Formula & Space group & Case & Method & Remark & Result & experimental value \\
\hline
Ba4Bi2Se & I4/mmm & - & LDA & doubtful: the gap is so narrow that the bands may be crossed or inverted & calculated smallest direct gap 0.144 eV & - \\
Cs2UO4 & Cmmm & ε_[100] = +2%, uniaxial & r2SCAN+SOC & - & calculated smallest direct gap 1.986 eV & - \\
YAuSnS3 & Cmcm & +0.75% biaxial strain in the (001) plane & PBEsol & - & calculated smallest direct gap 0.877 eV & - \\
Li2SnGeSe4 & Cm & - & HSE06 & - & calculated smallest direct gap 2.213 eV & - \\
rhombohedral silver fulminate (AgNCO) & - & - & rev-vdW-DF2 & - & calculated smallest direct gap 2.898 eV & - \\
rock-salt LaN & Fm-3m & - & HSE06 & - & calculated smallest direct gap 0.726 eV; shear modulus (Hill average) 76.93 GPa; Young's modulus (Hill average) 194.0 GPa; elastic constant C11 230.4 GPa; elastic constant C12 87.85 GPa; elastic constant C44 80.95 GPa & - \\
C2N2S2Se & Pnma & - & r2SCAN+D3(BJ) & - & calculated smallest direct gap 2.585 eV & - \\
Sc2S3 & Fddd & under biaxial strain of +1.2% in the (001) plane & HSE06 & - & calculated smallest direct gap 2.045 eV; hole mass (harmonic mean over directions) 0.439 m_e; energy relative to the unstrained cell 2.394 meV/atom; mean in-plane stress, positive in tension 1.472 GPa & unstrained Sc2S3 (Fddd): band gap = 2.8 eV \\
Bi2Ge3O9 & P63/m & +1% biaxial strain in the (0001) plane & M06-SX & - & calculated smallest direct gap 4.919 eV & - \\
Mg3Hg4Se2Te5 & R3m & P = 2 GPa & HSE06 & - & calculated smallest direct gap 0.664 eV & - \\
Cs2AuBi & Cmcm & +3% biaxial strain in the (100) plane & GLLB-SC & - & calculated smallest direct gap 1.867 eV & - \\
Na4HgP2 & R-3m & ε_[0001] = +0.75%, uniaxial & HSE06@PBE & - & calculated smallest direct gap 1.749 eV & - \\